Simulation summary

rev-vdW-DF2 with spin-orbit coupling gives a 3-layer stack of WSe2 in AbA BcB CaC stacking (sites lettered from the bottom, anions in capitals, doped by two symmetric gates, carriers at 300 K, atoms held fixed) (remark: not checked against measurements) a fraction of holes in layer 1 from the bottom at p = 3×10¹³ cm⁻² of 0.28, a fraction of holes in layer 2 from the bottom at p = 3×10¹³ cm⁻² of 0.26, a fraction of holes in layer 3 from the bottom at p = 3×10¹³ cm⁻² of 0.46, a fraction of holes in layer 1 from the bottom at p = 1×10¹³ cm⁻² of 0.16, a fraction of holes in layer 2 from the bottom at p = 1×10¹³ cm⁻² of 0.31 and a fraction of holes in layer 3 from the bottom at p = 1×10¹³ cm⁻² of 0.53.
r2SCAN+rVV10 gives an R-stacked WS$_2$(top)/MoS$_2$(bottom) bilayer in the AbA BcB registry (stacking order: bottom → top, anions: uppercase, lattices: strained to match, doping: symmetric dual gate, carrier temperature: 300 K, geometry: fixed) (remark: not checked against measurements) a fraction of holes in layer 1 from the bottom at p = 3×10¹³ cm⁻² of 0.40, a fraction of holes in layer 2 from the bottom at p = 3×10¹³ cm⁻² of 0.60, a fraction of holes in layer 1 from the bottom at p = 1×10¹³ cm⁻² of 0.38, a fraction of holes in layer 2 from the bottom at p = 1×10¹³ cm⁻² of 0.62, a fraction of holes in layer 1 from the bottom at p = 0.3×10¹³ cm⁻² of 0.37 and a fraction of holes in layer 2 from the bottom at p = 0.3×10¹³ cm⁻² of 0.63.
rev-vdW-DF2 gives a 3-layer stack of BN in Ab Bc Ca stacking (sites lettered from the bottom, anions in capitals, doped by two symmetric gates, carriers at 300 K, atoms held fixed) (remark: not checked against measurements) a fraction of holes in layer 1 from the bottom at p = 3×10¹³ cm⁻² of 0.60, a fraction of holes in layer 2 from the bottom at p = 3×10¹³ cm⁻² of 0.18, a fraction of holes in layer 3 from the bottom at p = 3×10¹³ cm⁻² of 0.22, a fraction of holes in layer 1 from the bottom at p = 1×10¹³ cm⁻² of 0.80, a fraction of holes in layer 2 from the bottom at p = 1×10¹³ cm⁻² of 0.16 and a fraction of holes in layer 3 from the bottom at p = 1×10¹³ cm⁻² of 0.04.
rev-vdW-DF2 with spin-orbit coupling predicts that a 3-layer stack of MoSe2 in AbA CaC AbA stacking (sites lettered from the bottom, anions in capitals, doped by two symmetric gates, carriers at 300 K, atoms held fixed) (remark: not checked against measurements) has a fraction of holes in layer 1 from the bottom at p = 3×10¹³ cm⁻² of 0.27, a fraction of holes in layer 2 from the bottom at p = 3×10¹³ cm⁻² of 0.47, a fraction of holes in layer 3 from the bottom at p = 3×10¹³ cm⁻² of 0.27, a fraction of holes in layer 1 from the bottom at p = 1×10¹³ cm⁻² of 0.23, a fraction of holes in layer 2 from the bottom at p = 1×10¹³ cm⁻² of 0.54 and a fraction of holes in layer 3 from the bottom at p = 1×10¹³ cm⁻² of 0.23.
DFT (LDA) gives AbC AcB-stacked antiparallel bilayer PtSe$_2$ (planes listed from the bottom, A/B/C for anions, doped via symmetric top and back gates, Fermi-Dirac smearing of 300 K, atomic coordinates frozen) (remark: not checked against measurements) a fraction of holes in layer 1 from the bottom at p = 3×10¹³ cm⁻² of 0.52, a fraction of holes in layer 2 from the bottom at p = 3×10¹³ cm⁻² of 0.48, a fraction of holes in layer 1 from the bottom at p = 1×10¹³ cm⁻² of 0.52, a fraction of holes in layer 2 from the bottom at p = 1×10¹³ cm⁻² of 0.48, a fraction of holes in layer 1 from the bottom at p = 0.3×10¹³ cm⁻² of 0.52 and a fraction of holes in layer 2 from the bottom at p = 0.3×10¹³ cm⁻² of 0.48.
rev-vdW-DF2 gives a vertical heterostructure of anti-aligned WSe$_2$ (bottom, AbA) and MoSe$_2$ (top, CbC) monolayers (stacking order: bottom → top, anions: uppercase, lattices: strained to match, doping: symmetric dual gate, carrier temperature: 300 K, geometry: fixed) (remark: not checked against measurements) a fraction of holes in layer 1 from the bottom at p = 3×10¹³ cm⁻² of 0.63, a fraction of holes in layer 2 from the bottom at p = 3×10¹³ cm⁻² of 0.37, a fraction of holes in layer 1 from the bottom at p = 1×10¹³ cm⁻² of 0.67, a fraction of holes in layer 2 from the bottom at p = 1×10¹³ cm⁻² of 0.33, a fraction of holes in layer 1 from the bottom at p = 0.3×10¹³ cm⁻² of 0.71 and a fraction of holes in layer 2 from the bottom at p = 0.3×10¹³ cm⁻² of 0.29.
DFT (LDA) predicts that a parallel bilayer of InSe in AbbA BccB stacking (sites lettered from the bottom, anions in capitals, doped by two symmetric gates, carriers at 300 K, atoms held fixed) (remark: not checked against measurements) has a fraction of holes in layer 1 from the bottom at p = 3×10¹³ cm⁻² of 0.50, a fraction of holes in layer 2 from the bottom at p = 3×10¹³ cm⁻² of 0.50, a fraction of holes in layer 1 from the bottom at p = 1×10¹³ cm⁻² of 0.50, a fraction of holes in layer 2 from the bottom at p = 1×10¹³ cm⁻² of 0.50, a fraction of holes in layer 1 from the bottom at p = 0.3×10¹³ cm⁻² of 0.50 and a fraction of holes in layer 2 from the bottom at p = 0.3×10¹³ cm⁻² of 0.50.